Calculated properties

Calculations on Cu2 P2 Zr1 (space group P-3m1) (in the Cu2ZrAs2 lattice) with DFT-LDA yield a lowest optical phonon frequency at Γ (imaginary shown as negative) of 87.49 cm^-1.